Calculated properties

- CaNi2Bi2 (space group #129): r²SCAN enthalpy of formation -0.25 eV/atom
- CsKH2 (space group #166), start: HSE06: GW (G₀W₀@HSE06) computed band gap 5.30 eV